DFT results

## Ni2CuAl [I4/mmm]
rev-vdW-DF2 results
N(E) within ~0.2 eV of E_F: 0.322 states/eV per atom
mean carrier speed at the Fermi energy: 6.873 10⁵ m/s

## Ge1 Ir2 Zn1 [Fm-3m, no. 225], fixed Ni2ZnGe cell
rSCAN results
N(E) within ~0.2 eV of E_F: 0.344 states/eV per atom
mean carrier speed at the Fermi energy: 4.391 10⁵ m/s